DFT results

Crystal	Case	Method	Remark	log10 θeq of the intact molecule at 250 °C, neglecting reactions
OH/NH-covered β-Si3N4(0001), with 6.0 OH nm⁻² and 6.0 NH nm⁻²	H2O adsorbed on a full inhibitor layer of bis(dimethylamino)dimethylsilane (bound by SiMe2(NMe2)2 + H* → SiC4H12N* + C2H7N; 2.0 per nm²), 1.50 nm² periodic slab, gas held at 10 Pa	transition-state theory on optB88-vdW//r2SCAN+rVV10	r2SCAN+rVV10 missed its lab check on layers' densities and losses; the slab has a lower form	-9.3
Ru (0001), bare	(1,3-cyclohexadiene)(p-cymene)ruthenium adsorbed on a full inhibitor layer of bis(dimethylamino)dimethylsilane (bound by SiMe2(NMe2)2 → SiC6H17N2* + ½ H2; 1.9 per nm²), less one molecule per cell,, 1.57 nm² periodic slab, gas held at 10 Pa	transition-state theory on optB88-vdW//r2SCAN+rVV10	not checked against measurements; it binds more strongly between the inhibitors; rates may be too high at low temperature; with estimated vibrations	-0.7
SiOCH, modeled as methylated amorphous SiO2 with 2.8 Si-CH3 and 1.4 OH per nm²	(2,4-dimethylpentadienyl)(ethylcyclopentadienyl)ruthenium adsorbed on a full inhibitor layer of butylphosphonic acid (bound by BuPO3H2 + OH* → PC4H10O3* + H2O; 0.7 per nm²), 1.45 nm² periodic slab, gas held at 10 Pa	transition-state theory on rev-vdW-DF2//r2SCAN+rVV10	not checked against measurements; one patch of a glass that a learned potential made; the slab may have a lower form; with estimated vibrations	-8.4
W (110), bare	tetraisopropoxohafnium adsorbed on a full inhibitor layer of (dimethylamino)trimethylsilane (bound by SiMe3(NMe2) → SiC5H14N* + ½ H2; 2.0 per nm²), 1.48 nm² periodic slab, gas held at 10 Pa	transition-state theory on r2SCAN+rVV10	not checked against measurements; with estimated vibrations	-8.8